At the HSE06 on r²SCAN+rVV10 geometries level, Pb_Ba at the 180° (100) domain wall in tetragonal BaTiO3 (epitaxially strained to SrTiO3 (a and b fixed), charge state q = 0, defect at fractional coordinates (0, 0, 0) of the non-polar parent cell, one defect per 65 Å² of wall, planar wall motion) (remark: not checked against measurements; the defect partly reverses its neighbours; may not be converged with the cell's length) shows a ΔE‡ of the domain-wall step through the defect, easier direction of 0.366 eV, a barrier to the wall stepping through the defect in the less favourable direction of 0.514 eV, an overall migration barrier of the domain wall past the defect in the easier direction of 0.515 eV and a maximum cumulative energy rise as the domain wall passes the defect, harder direction of 0.515 eV.